Simulation summary

GGA-PBEsol predicts that TiGeO4 (Cmmm) has an a-axis length of 6.403 Å, a lattice parameter b of 6.429 Å, a c lattice constant of 2.894 Å, a mass density of 5.143 g/cm3, an average nearest-neighbour interatomic distance of 1.912 Å and a minimum first-shell distance around O of 1.898 Å.